When Ba2InBi5 [I4mm] (-3.6% uniaxial strain along [110]) is calculated with PBEsol, the unit-cell edge length a is 7.013 Å, the unit-cell edge length c is 10.47 Å, the crystal density is 9.261 g/cm³, the mean nearest-neighbour (NN) spacing is 3.366 Å, the minimum first-shell distance around Ba is 3.507 Å and the longest Ba–X distance (X = first-shell neighbor) is 3.667 Å.